The reaction RuCpEt(CO)2 → Ru(C5H5)(CO)2* + Et* (RuCpEt(CO)2 = dicarbonyl(cyclopentadienyl)(ethyl)ruthenium) on clean (001) surface of C54-type TiSi2 (A = 1.57 nm² per cell) was studied in r2SCAN+rVV10 (remark: the slab has a lower form), where its Ru–C separation at the saddle point for the bond that breaks equals 2.93 angstrom and its lower bound on the saddle-point imaginary frequency equals 93 cm-1.